Calculated properties

r²SCAN gives Sc4PS3 [I4/mmm] a G-modulus of 66 GPa and a Young's modulus of elasticity of 163 GPa. HSEsol gives In15RhTe8S16 [Cm, monoclinic] a maximum local magnetic moment of 0.88 μ_B and a magnetization of 0.02 T. r²SCAN predicts that the (011) surface of Y3Au4Al7 [Immm] has an E_surf of 1.3 J/m2. r²SCAN gives the (0 1 1) facet of ordered Sn0.9375Ge0.0625O2 [Fmmm, orthorhombic] an E_surf of 1.4 J/m2. r2SCAN+rVV10 predicts that Ag2AlBSe4 [I-4, tetragonal] has a G-modulus of 11 GPa and a Young's modulus of elasticity of 32 GPa. r²SCAN predicts that Pr15TmI16O80 [C2, monoclinic] has a calculated density of 5.60 g/cc and a formation energy with respect to competing phases of 57 meV per atom. r2SCAN+rVV10 predicts that Ba2HfS4 [I4/mmm, tetragonal] has a mean atomic volume of 27 Å³/atom. RPBE predicts that the (0 0 1) facet of Pd3B [Pnma, orthorhombic] has a RPBE molecular adsorption energy of O2 of -0.90 eV.